Simulation summary

Q: What does r2SCAN+U give for double perovskite La2FeCrO6 (R-3)?
A: The formation energy is -3.0 eV per atom.

Q: What does GGA-PBEsol give for LaN2 (C2/c)?
A: The logarithmic mean energy of the phonons that couple is 21.7 meV, the London penetration depth without defects is 47 nm, the coherence length without defects is 809 nm and the product of λ and the phonons' mean square energy is 807 meV².

Task: estimate the r²SCAN result for HfGaAlSi (I-4m2).
Answer: formation energy -0.4 eV per atom

Task: estimate the scattering in proportion to the density of states in r2SCAN result for PbGeTe2 (R3m) (temperature: 300, doping: 19).
Answer: Seebeck coefficient with 10¹⁹ electrons per cm³ at 300 K, with scattering in proportion to the density of states -199 μV/K and Seebeck coefficient with 10¹⁹ holes per cm³ at 300 K, with scattering in proportion to the density of states 278 μV/K

Q: What does r²SCAN give for NaZrMnH6 (P3m1)?
A: The electronic permittivity by r2SCAN is 7.69.

Task: estimate the r²SCAN result for full-Heusler YPd2Sn.
Answer: shear modulus 21 GPa and Young's modulus 59 GPa

Q: What does r²SCAN give for PbHfO3 (R3c)?
A: The density is 10.11 g/cm³ and the cohesive energy is 6.30 eV/atom.

Q: What does r2SCAN+U give for NaCuCo2O4 (P-3m1)?
A: The magnetic moment is 0.0 μB per atom.

Q: What does HSE give for rhombohedral CsPbF3?
A: The computed least direct gap is 4.77 eV.

Task: estimate the r2SCAN+rVV10 result for TlCuThTe3 (Cmcm).
Answer: formation energy -0.9 eV per atom

Task: estimate the r²SCAN result for LiCu2Ga (Fm-3m).
Answer: formation energy -0.2 eV per atom

Task: estimate the r2SCAN+rVV10 result for LuAgSe2 (I41md).
Answer: lowest optical vibration at Γ -19 cm⁻¹ and highest vibration at Γ, with the longitudinal shift 213 cm⁻¹

Q: What does r²SCAN give for Ag44O15 (P2/m)?
A: The share of sunlight that a flat surface absorbs is 60 %, the transmittance of daylight through a film 200 nm thick is 0.0 %, the ratio of the second-greatest to the greatest of the three principal plasma energies is 0.68, the reflectance at 555 nm is 38 %, the plasmonic quality −ε1/ε2 at 555 nm is 0.00 and the contrast of the reflectance between polarisations at 555 nm is 2 points.

Task: estimate the r²SCAN result for ZrIrSn (Pnma).
Answer: density 11.33 g/cm³, energy above competing phases 76 meV/atom, cohesive energy 6.09 eV/atom and states at Fermi level 0.55 per eV per atom

Task: estimate the r2SCAN+rVV10 result for Na2CuP (Cmcm).
Answer: lowest optical vibration 109 cm⁻¹, highest vibration at Γ, with the longitudinal shift 400 cm⁻¹ and frequency of Na in step with its own copies 162 cm⁻¹

Q: What does r²SCAN give for PdAg2Cd (P4/mmm)?
A: The formation energy is -0.2 eV per atom.